First-principles data

copper aluminum fluoride CuAlF₄ (I4̄, no. 82) by GGA-PBEsol => electron effective mass m* 0.72 m₀
intermetallic PdNi₂Ga (P4/mmm, no. 123), -0.8% biaxial strain in the (110) plane by HSEsol => magnetic moment per atom 0.3 μ_B/atom